Calculations on thermal Mo ALD (Mo(N(CH3)2)4 + HCHO) on Mo(110) (doses: 10 Pa for 2 s then 100 Pa for 10 s, with 5 s purges) with a mean-field microkinetic model on RPBE//rev-vdW-DF2 (worse than guessing on published processes) (remark: this model missed its lab check; the model has no sink for the precursor's carbon, so any that stays limits growth; saturation is unsure, as dense layers rebuild the surface; no growth of Mo, with solid C favoured; that may be false, as this functional puts deposition too far uphill) yield a net Mo loading per cycle at T = 100 °C of 0.00 atoms/nm², a net Mo loading per cycle at T = 200 °C of 0.00 atoms/nm², a net Mo loading per cycle at T = 300 °C of 0.00 atoms/nm² and a net Mo loading per cycle at T = 400 °C of 0.00 atoms/nm².